{"compound": "Mn2Pd4SiGe", "space_group": "Amm2", "system": "no spin", "method": "DFT-PBEsol", "volume [Å³ per atom]": 13.3}
{"compound": "Ge4 Nb3 Ti3", "space_group": "No. 38", "system": "+2% biaxial strain parallel to (001)", "method": "DFT-PBEsol", "volume [Å³ per atom]": 16.4}